Computed values

| compound | symmetry | system | functional | remark | result |
|---|---|---|---|---|---|
| zinc-blende GaP | #216 | O on the P site (O_P), defect charge 0, electron spin 1/2, point symmetry close to C_3v | PBEsol on HSE06 geometries | - | net spin on all the Ga atoms 0.57 electrons; net spin on all the O atoms 0.10 electrons; net spin on all the P atoms 0.33 electrons |
| dissociative electron attachment to gas-phase AsH(SiH₃) producing AsH⁻ and SiH₃ | - | - | CCSD(T)//ωB97X-D3(BJ) | not checked against measurements | thermochemical threshold energy at 0 K 1.48 eV |
| gas-phase dissociative ionization e⁻ + ZnEt(OtBu) → ZnEt⁺ + OtBu + 2 e⁻ | - | - | ωB97M-V//ωB97X-D3(BJ) | not checked against measurements | thermochemical threshold energy at 0 K 10.76 eV |
| pseudomorphic Fe on fcc Co(110) | - | - | DFT (PBEsol) | the same calculation in r2SCAN+rVV10 missed its lab check on wetting | energy per atom to add monolayer 1 from the unstrained bulk metal (negative if it wets) 0.01 eV; energy per atom to add monolayer 2 from the unstrained bulk metal 0.20 eV; energy per atom to add monolayer 3 from the unstrained bulk metal 0.14 eV; change in surface energy from the first monolayer, against the bulk metal 0.02 J/m²; binding energy per atom of the first monolayer against free atoms (positive if bound) 5.64 eV; energy per atom to bury the first monolayer under the substrate's top layer 0.09 eV |
| one Li atom on free-standing pristine monolayer 1H-MoTe2 | - | - | RPBE on r2SCAN+rVV10 geometries | not checked against measurements | barrier to pass through the sheet from where it lands 1.39 eV |
| the reaction CH3C(C)C(CH2)CH3* → CH3C(CH2)C(C)CH2* + H* on Ru(10-15) | - | - | rev-vdW-DF2 | this method missed its lab check | activation barrier from the adsorbed reactant 0.13 eV |
| Al7BN8 | Cm | substitutional zinc impurity at the boron site, ordered alloy | DD-RSH-CAM | a lower state may be missing; this method missed its lab check | transition level above valence band (+1/0) 0.40 eV; transition level below conduction band (+1/0) 5.52 eV; transition level above valence band (0/-1) 1.12 eV; transition level below conduction band (0/-1) 4.80 eV |
| bare W(110) surface | - | reaction HfCp(NMe2)3 → C11H22HfN3* + H* (by C-H scission; HfCp(NMe2)3 = (cyclopentadienyl)tris(dimethylamido)hafnium) at a full inhibitor layer of benzenethiol (bound by PhSH → C6H5* + S* + ½ H2; 2.0 per nm²), 10 Pa gas pressure, 1.48 nm² cell | transition-state theory on rev-vdW-DF2//r2SCAN+rVV10 | not checked against measurements; a product has no bond to the surface, and might desorb; assumes that the H is carried off; with estimated vibrations | log10 of the net rate per site in s⁻¹, ignoring competing reactions (150 °C) -3.6; log10 of the net rate per site in s⁻¹, ignoring competing reactions (250 °C) -4.3; log10 of the net rate per site in s⁻¹, ignoring competing reactions (350 °C) -4.7 |
| cleavage of the NFBr–Br bond in gas-phase NFBr₂ | - | - | r2SCAN-D4//ωB97X-D3(BJ) | not checked against measurements | bond dissociation energy at 0 K 1.07 eV |
| m-HfO₂ | - | P on the O site (P_O), O site in a shell of 3 Hf, mean radius 2.08 Å, charge states +1 and 0 with net moments of 0 μB and 1 μB respectively | DFT (r2SCAN) | it has rearranged away from the named sites; a lower electronic state was found; one charge is never the lowest (negative U); the carrier changes its orbital on the way; the host also self-traps holes; such barriers missed their lab check, and real ones can be far lower | classical capture barrier from the configuration-coordinate curves (hole capture at charge 0) 0.36 eV; Marcus capture barrier (hole capture at charge 0) 0.12 eV |
| beta-Si₃N₄ (0001) with 6.0 OH and 6.0 NH groups per nm² | - | reaction EtOH → OEt* + H* (by O-H scission, opening one of the surface's Si-N bonds; EtOH = ethanol), slab cell with a surface area of 1.50 nm² | r2SCAN+rVV10 | the slab has a lower form | length of the new H-N bond in the product 1.01 Å; length of the new O-Si bond in the product 1.66 Å |
| gas-phase dissociative ionization e⁻ + AsH2(SMe) → AsH2 + SMe⁺ + 2 e⁻ | - | - | CCSD(T)//ωB97X-D3(BJ) | not checked against measurements | thermochemical threshold energy at 0 K 11.63 eV |
| CrB-type HfPt | - | geometry optimized at the r²SCAN level, axis convention a < c < b | DFT (PBEsol) | the lattice has imaginary phonons at 295 K in one or more functionals | ballistic conductance per area (across the (001) plane) 0.378 ×10¹⁵ S/m²; ballistic conductance per area (across the (100) plane) 0.496 ×10¹⁵ S/m²; ballistic conductance per area (across the (010) plane) 0.416 ×10¹⁵ S/m²; ballistic conductance per area (across the (110) plane) 0.495 ×10¹⁵ S/m²; ballistic conductance per area (across the (101) plane) 0.493 ×10¹⁵ S/m²; ballistic conductance per area (across the (011) plane) 0.386 ×10¹⁵ S/m² |
| interstitial O₂ molecule in a-InGaZnO of composition In:Ga:Zn = 1:3:2 | - | at a void-edge site hosting molecular O₂ (S = 1) at q = 0, neither O coordinated to a metal | DFT (r2SCAN) | a learned potential made the glass; not checked against measurements, and a related check on crystals missed; one site in one model | transition level below conduction band (0/-2) 0.25 eV; transition level below conduction band (0/-1) 0.12 eV; transition level below conduction band (-1/-2) 0.37 eV |
| Cu2O | Pn-3m | interstitial H | G0W0 from r2SCAN + r2SCAN relaxation energies | spin-orbit coupling matters here, and is left out; the carriers probably lie mostly on the host's atoms; a doubtful quasiparticle; not converged with the cell's size; not checked against measurements | transition level above valence band (0/-1) 1.35 eV |
| α-Al₂O₃ | - | C on the O site adjacent to C on the Al site (C_O–C_Al), defect charge -3, C1 point symmetry | PBEsol at r2SCAN's lattice | - | bond length C-C (at the defect) 1.263 Å |
| S atom loss from gas-phase SnS₂⁻ to give SnS⁻ | - | - | ωB97M-V//ωB97X-D3(BJ) | not checked against measurements | dissociation energy at 0 K 3.68 eV |
| gas-phase reaction ZnH(CF3) → ZnH + CF3 | - | - | PBE0-D3(BJ) | - | Zn-C distance to the leaving ligand in the reactant 1.983 Å; total Wiberg-Mayer bond order to the leaving ligand 0.43; relaxed force constant of the bond that breaks 205 N/m; Bader charge on the leaving ligand in the reactant -0.51 e; electronic dissociation energy to unrelaxed fragments 326 kJ/mol |
| orthorhombic Pca2_1 ZrO₂:Ge with Ge on 6.25% of cation sites and the dopants put into adjacent cation planes in turn, the planes normal to the polar phase's c axis | - | Zr₃₀Ge₂O₆₄ supercell, zero stress | DFT (PBEsol) | not checked against measurements | lattice constant a 5.277 Å; lattice constant b 5.037 Å; lattice constant c 5.059 Å |
| decomposition of adsorbed CH₂CC to adsorbed CH₂ and adsorbed C2 on the Cu(111) surface | - | - | harmonic transition-state theory on optB88-vdW//rev-vdW-DF2 | the same calculation in rev-vdW-DF2 missed its lab check on barriers | log10 of the forward rate constant in s⁻¹ (200 °C) -8.4; log10 of the forward rate constant in s⁻¹ (300 °C) -4.7; log10 of the forward rate constant in s⁻¹ (400 °C) -2.1; log10 of the backward rate constant in s⁻¹ (300 °C, per site at unit coverages) 7.0 |
| Y₃Ru | #62 | crystal structure from r2SCAN, cell edges c, a, b in order of increasing length | PBEsol + Boltzmann transport with a constant mean free path | not checked against measurements | transverse orbital magnetoresistance Δρ/ρ (averaged over three axes, with field times mean free path at 100 T nm) 4.5 %; transverse orbital magnetoresistance Δρ/ρ (averaged over three axes, with field times mean free path at 1000 T nm) 100 %; longitudinal orbital magnetoresistance Δρ/ρ (averaged over three axes, with field times mean free path at 100 T nm) 2.5 %; longitudinal orbital magnetoresistance Δρ/ρ (averaged over three axes, with field times mean free path at 1000 T nm) 42 % |
| hydrogenated a-C containing 36 atom % H (C₉₆H₅₄ supercell) | - | one H2 molecule, min.-energy site, 1 cell, d(center–nearest atom) = 2.39 Å in pristine glass, min. contact d(H···H) = 2.29 Å | r2SCAN+rVV10 | not checked against measurements; the glass is a bond-switching model | solution energy (from the free gas, negative if bound) -0.05 eV; zero-point correction to the solution energy 0.08 eV |
| Pt | #225 | free-standing (111) nanofilm (thickness 1.36 nm), [12̄1] transport, 6 ML slab, 300 K | DFT (PBEsol) | not checked against measurements | ballistic conductance per width 30.9 G₀/nm; ballistic conductance per cross-sectional area 1.76 ×10¹⁵ S/m²; ratio to the bulk's ballistic conductance per area 0.814; ratio to the bulk's conductivity (at the same constant relaxation time) 0.729 |
| pre-reaction complex of the gas-phase protolysis PtCl₂(CO)₂ + HN(CH₃)₂ → Pt(N(CH₃)₂)Cl(CO)₂ + HCl | - | calculated as a singlet | ωB97M-V//ωB97X-D3(BJ) | not checked against measurements | enthalpy at 298 K relative to the separated reactants -29.4 kJ/mol |